Simulation summary

ordered GaP0.8As0.2 (Cm) was studied in PBE, where its CBM effective mass equals 0.08 m₀.